Simulation summary

According to a test of r2SCAN+U's magnetic order (no splitting calculated), VCO3 (space group R-3c) has a mean altermagnetic spin-splitting energy calculated with the HSE06 hybrid functional of 0.000 eV.